Computed values

We ran r2SCAN+rVV10 on gamma-Sr<sub>2</sub>GeSe<sub>4</sub> (at 300 K) and found that its κ<sub>L</sub> ∥ a (within one 100 nm grain) is 0.55 W/m·K, its lattice thermal conductivity along the b axis within a single 100 nm grain is 0.52 W/m·K and its c-axis lattice thermal conductivity of a single 100 nm grain is 0.56 W/m·K.
When trigonal yttrium oxysulfide (at 300 K) is calculated with r2SCAN, the κ<sub>L</sub> ∥ a (within one 100 nm grain) is 11 W/m·K, the lattice thermal conductivity along the b axis within a single 100 nm grain is 11 W/m·K and the c-axis lattice thermal conductivity of a single 100 nm grain is 5.8 W/m·K.
When CsNaTiO<sub>3</sub> [#63] (at 600 K) is calculated with r2SCAN, the κ<sub>L</sub> ∥ a (within one 100 nm grain) is 1.7 W/m·K, the lattice thermal conductivity along the b axis within a single 100 nm grain is 0.96 W/m·K and the c-axis lattice thermal conductivity of a single 100 nm grain is 3.8 W/m·K.
When Ba<sub>3</sub>SrSn<sub>2</sub> [#72] (at 300 K) is calculated with r2SCAN, the κ<sub>L</sub> ∥ a (within one 100 nm grain) is 0.54 W/m·K, the lattice thermal conductivity along the b axis within a single 100 nm grain is 0.55 W/m·K and the c-axis lattice thermal conductivity of a single 100 nm grain is 0.62 W/m·K.
We ran r2SCAN on MgZn<sub>3</sub>S<sub>4</sub> [#121] (at 600 K) and found that its κ<sub>L</sub> ∥ a (within one 100 nm grain) is 4.0 W/m·K, its lattice thermal conductivity along the b axis within a single 100 nm grain is 4.0 W/m·K and its c-axis lattice thermal conductivity of a single 100 nm grain is 3.8 W/m·K.
We ran r2SCAN on TbBi2O4I [P4/mmm] (at 600 K) and found that its κ<sub>L</sub> ∥ a (within one 100 nm grain) is 3.2 W/m·K, its lattice thermal conductivity along the b axis within a single 100 nm grain is 3.2 W/m·K and its c-axis lattice thermal conductivity of a single 100 nm grain is 0.56 W/m·K.
When manganese tetrafluoride [#14] (at 300 K) is calculated with r2SCAN+U+rVV10, the κ<sub>L</sub> ∥ a (within one 100 nm grain) is 0.86 W/m·K, the lattice thermal conductivity along the b axis within a single 100 nm grain is 1.8 W/m·K and the c-axis lattice thermal conductivity of a single 100 nm grain is 2.7 W/m·K.
We ran r2SCAN on Ba<sub>4</sub>InSbO<sub>8</sub> [#65] (at 300 K) and found that its κ<sub>L</sub> ∥ a (within one 100 nm grain) is 2.7 W/m·K, its lattice thermal conductivity along the b axis within a single 100 nm grain is 2.1 W/m·K and its c-axis lattice thermal conductivity of a single 100 nm grain is 2.6 W/m·K.
When LiFeSi<sub>2</sub>O<sub>6</sub> pyroxene [#14] (at 300 K) is calculated with r2SCAN+U, the κ<sub>L</sub> ∥ a (within one 100 nm grain) is 2.8 W/m·K, the lattice thermal conductivity along the b axis within a single 100 nm grain is 3.1 W/m·K and the c-axis lattice thermal conductivity of a single 100 nm grain is 5.7 W/m·K.
We ran r2SCAN on aluminum antimonate [#109] (at 300 K) and found that its κ<sub>L</sub> ∥ a (within one 100 nm grain) is 14 W/m·K, its lattice thermal conductivity along the b axis within a single 100 nm grain is 14 W/m·K and its c-axis lattice thermal conductivity of a single 100 nm grain is 16 W/m·K.
We ran r2SCAN+rVV10 on lanthanum diarsenide [#14] (at 300 K) and found that its κ<sub>L</sub> ∥ a (within one 100 nm grain) is 3.5 W/m·K, its lattice thermal conductivity along the b axis within a single 100 nm grain is 2.5 W/m·K and its c-axis lattice thermal conductivity of a single 100 nm grain is 3.0 W/m·K.
When Y3O3Se [R-3] (at 300 K) is calculated with r2SCAN, the κ<sub>L</sub> ∥ a (within one 100 nm grain) is 6.2 W/m·K, the lattice thermal conductivity along the b axis within a single 100 nm grain is 6.2 W/m·K and the c-axis lattice thermal conductivity of a single 100 nm grain is 4.5 W/m·K.
We ran r2SCAN on MgCrN2 [P63/mmc] (at 300 K) and found that its κ<sub>L</sub> ∥ a (within one 100 nm grain) is 36 W/m·K, its lattice thermal conductivity along the b axis within a single 100 nm grain is 36 W/m·K and its c-axis lattice thermal conductivity of a single 100 nm grain is 19 W/m·K.
We ran r2SCAN on Sr<sub>2</sub>TiIrO<sub>6</sub> [#12] (at 600 K) (remark: metallic, and in good metals electrons carry most of the heat; the lattice part leaves out scattering by electrons, so may be too high) and found that its κ<sub>L</sub> ∥ a (within one 100 nm grain) is 2.1 W/m·K, its lattice thermal conductivity along the b axis within a single 100 nm grain is 2.3 W/m·K and its c-axis lattice thermal conductivity of a single 100 nm grain is 2.2 W/m·K.
We ran r2SCAN+rVV10 on CaCd<sub>2</sub>Sb<sub>2</sub> [#164] (at 300 K) and found that its κ<sub>L</sub> ∥ a (within one 100 nm grain) is 1.6 W/m·K, its lattice thermal conductivity along the b axis within a single 100 nm grain is 1.6 W/m·K and its c-axis lattice thermal conductivity of a single 100 nm grain is 1.1 W/m·K.
When low cordierite Mg<sub>2</sub>Al<sub>4</sub>Si<sub>5</sub>O<sub>18</sub> (at 600 K) is calculated with r2SCAN, the κ<sub>L</sub> ∥ a (within one 100 nm grain) is 2.6 W/m·K, the lattice thermal conductivity along the b axis within a single 100 nm grain is 2.7 W/m·K and the c-axis lattice thermal conductivity of a single 100 nm grain is 3.5 W/m·K.
We ran r2SCAN on Zr3WN6 [Cmc21] (at 300 K) and found that its κ<sub>L</sub> ∥ a (within one 100 nm grain) is 4.5 W/m·K, its lattice thermal conductivity along the b axis within a single 100 nm grain is 3.2 W/m·K and its c-axis lattice thermal conductivity of a single 100 nm grain is 4.9 W/m·K.
We ran r2SCAN on BiGaTeO6 [P312] (at 600 K) and found that its κ<sub>L</sub> ∥ a (within one 100 nm grain) is 2.6 W/m·K, its lattice thermal conductivity along the b axis within a single 100 nm grain is 2.6 W/m·K and its c-axis lattice thermal conductivity of a single 100 nm grain is 2.1 W/m·K.
We ran r2SCAN+rVV10 on Sr<sub>2</sub>SbH [#129] (at 300 K) and found that its κ<sub>L</sub> ∥ a (within one 100 nm grain) is 3.9 W/m·K, its lattice thermal conductivity along the b axis within a single 100 nm grain is 3.9 W/m·K and its c-axis lattice thermal conductivity of a single 100 nm grain is 2.4 W/m·K.
We ran r2SCAN on Ba<sub>3</sub>Rh<sub>2</sub>MoO<sub>9</sub> [#194] (at 300 K) and found that its κ<sub>L</sub> ∥ a (within one 100 nm grain) is 3.1 W/m·K, its lattice thermal conductivity along the b axis within a single 100 nm grain is 3.1 W/m·K and its c-axis lattice thermal conductivity of a single 100 nm grain is 3.7 W/m·K.
We ran r2SCAN+rVV10 on CsNaS [#129] (at 300 K) and found that its κ<sub>L</sub> ∥ a (within one 100 nm grain) is 1.5 W/m·K, its lattice thermal conductivity along the b axis within a single 100 nm grain is 1.5 W/m·K and its c-axis lattice thermal conductivity of a single 100 nm grain is 0.92 W/m·K.
We ran r2SCAN on Y<sub>2</sub>CSe [#160] (at 600 K) and found that its κ<sub>L</sub> ∥ a (within one 100 nm grain) is 3.9 W/m·K, its lattice thermal conductivity along the b axis within a single 100 nm grain is 3.9 W/m·K and its c-axis lattice thermal conductivity of a single 100 nm grain is 3.1 W/m·K.
When TlCr<sub>3</sub>S<sub>5</sub> [#12] (at 600 K) is calculated with r2SCAN, the κ<sub>L</sub> ∥ a (within one 100 nm grain) is 0.62 W/m·K, the lattice thermal conductivity along the b axis within a single 100 nm grain is 2.9 W/m·K and the c-axis lattice thermal conductivity of a single 100 nm grain is 0.96 W/m·K.
When SrAg(SeO<sub>3</sub>)<sub>2</sub> [#15] (at 600 K) is calculated with r2SCAN, the κ<sub>L</sub> ∥ a (within one 100 nm grain) is 0.74 W/m·K, the lattice thermal conductivity along the b axis within a single 100 nm grain is 1.4 W/m·K and the c-axis lattice thermal conductivity of a single 100 nm grain is 1.2 W/m·K.
When MnMoSe<sub>4</sub> [#187] (at 600 K) is calculated with r2SCAN+rVV10, the κ<sub>L</sub> ∥ a (within one 100 nm grain) is 11 W/m·K, the lattice thermal conductivity along the b axis within a single 100 nm grain is 11 W/m·K and the c-axis lattice thermal conductivity of a single 100 nm grain is 0.53 W/m·K.
We ran r2SCAN on lanthanum orthoantimonate [#15] (at 300 K) and found that its κ<sub>L</sub> ∥ a (within one 100 nm grain) is 5.6 W/m·K, its lattice thermal conductivity along the b axis within a single 100 nm grain is 4.0 W/m·K and its c-axis lattice thermal conductivity of a single 100 nm grain is 5.5 W/m·K.
We ran r2SCAN+rVV10 on Sr6Se5S [C2/m] (at 600 K) and found that its κ<sub>L</sub> ∥ a (within one 100 nm grain) is 3.3 W/m·K, its lattice thermal conductivity along the b axis within a single 100 nm grain is 3.0 W/m·K and its c-axis lattice thermal conductivity of a single 100 nm grain is 3.3 W/m·K.
When BaMg<sub>2</sub>O<sub>3</sub> [#71] (at 300 K) is calculated with r2SCAN, the κ<sub>L</sub> ∥ a (within one 100 nm grain) is 7.3 W/m·K, the lattice thermal conductivity along the b axis within a single 100 nm grain is 7.8 W/m·K and the c-axis lattice thermal conductivity of a single 100 nm grain is 4.6 W/m·K.
We ran r2SCAN+rVV10 on Sr<sub>3</sub>BiN [#194] (at 600 K) and found that its κ<sub>L</sub> ∥ a (within one 100 nm grain) is 0.72 W/m·K, its lattice thermal conductivity along the b axis within a single 100 nm grain is 0.72 W/m·K and its c-axis lattice thermal conductivity of a single 100 nm grain is 2.8 W/m·K.
When ZnPtTeO<sub>6</sub> [#102] (at 600 K) is calculated with r2SCAN, the κ<sub>L</sub> ∥ a (within one 100 nm grain) is 5.6 W/m·K, the lattice thermal conductivity along the b axis within a single 100 nm grain is 5.6 W/m·K and the c-axis lattice thermal conductivity of a single 100 nm grain is 6.0 W/m·K.
When σ-Ta<sub>2</sub>Al [#136] (at 600 K) is calculated with r2SCAN (remark: metallic, and in good metals electrons carry most of the heat; the lattice part leaves out scattering by electrons, so may be too high), the κ<sub>L</sub> ∥ a (within one 100 nm grain) is 4.3 W/m·K, the lattice thermal conductivity along the b axis within a single 100 nm grain is 4.3 W/m·K and the c-axis lattice thermal conductivity of a single 100 nm grain is 9.9 W/m·K.
When W<sub>3</sub>MoTe<sub>6</sub>Se<sub>2</sub> [#187] (at 300 K) is calculated with r2SCAN+rVV10, the κ<sub>L</sub> ∥ a (within one 100 nm grain) is 14 W/m·K, the lattice thermal conductivity along the b axis within a single 100 nm grain is 14 W/m·K and the c-axis lattice thermal conductivity of a single 100 nm grain is 0.34 W/m·K.